DFT results

Formula & Symmetry & System & Theory & Remark & Result \\
\hline
stibioclaudetite (SbAsO3) & P21/c & - & PBE+D3 & - & theoretical band gap 3.2 eV \\
ordered Ga$_{0.5}$Al$_{0.5}$Sb & Cm & neutral native antimony interstitial (Sb$_{i}$), 36 atoms per supercell, pure elements as reference & DFT-LDA & doubtful & defect formation energy 2.4 eV \\
ordered InP$_{0.5}$As$_{0.5}$ (110) surface & I-42d & film thickness 8.6 Å & PBE+D3(BJ) & - & theoretical smallest direct gap 0.993 eV \\
TiSnO4 & Pmn21 & (100) surface, 9.2 Å film & PBEsol+U & doubtful: it includes the strain energy of another functional's geometry & surface energy 1.7 J/m2 \\
NbV & - & (010) film, about 14 Å thick ({110} on the underlying cubic axes) & DFT (PBEsol) & - & work function 4.6 eV \\
CsCl-type TiRu & - & neutral ruthenium antisite on the titanium site (Ru$_{Ti}$), 32-atom simulation cell, Ti-rich chemical potentials & DFT (PBE) & - & defect formation energy 4.2 eV \\
Zr$_2$TiC$_3$ (001) surface & Immm & film thickness 19.5 Å & DFT (PBE) & - & mean distance to the nearest neighbour 2.234 Å; distance between the film's outermost nuclei 17.61 Å; shortest distance between two atoms 2.147 Å \\
In3Ga2P5 & Imm2 & - & PET-MAD-S 1.6 (machine-learned potential) & - & shear modulus (Hill average) 37.63 GPa; Young's modulus (Hill average) 95.51 GPa; highest zone-centre vibration of the computed cell 360.5 cm⁻¹; Poisson's ratio (Hill average) 0.269; Vickers hardness (empirical estimate) 5.682 GPa; longitudinal speed of sound in a polycrystal 5.126 km/s \\